Computed values

Crystal & Symmetry & Theory & Remark & Energy relative to the P212121 phase [meV atom⁻¹] \\
\hline
α-UO3 & P-3m1 & SevenNet-0 (machine-learned potential) & - & 51.56 \\
GeH4 & C2/c & r2SCAN meta-GGA & doubtful: it includes the strain energy of another functional's geometry & 153.0 \\